{"compound": "Ir1 P1 Zr1", "space_group": "Pnma", "method": "DFT-r2SCAN", "volume per atom [Å^3/atom]": 15.4}